{"compound": "two-atom system of uncharged Sb and Tl in free space", "system": "lowest electronic state found, spin-unrestricted", "method": "scalar-relativistic r2SCAN", "total spin squared ⟨S²⟩ at an interatomic distance of 1.5 Å": 0.00, "total spin squared ⟨S²⟩ at an interatomic distance of 1.6 Å": 0.00, "total spin squared ⟨S²⟩ at an interatomic distance of 1.8 Å": 0.00, "total spin squared ⟨S²⟩ at an interatomic distance of 2 Å": 0.00, "total spin squared ⟨S²⟩ at an interatomic distance of 2.2 Å": 2.01, "total spin squared ⟨S²⟩ at an interatomic distance of 2.4 Å": 2.01}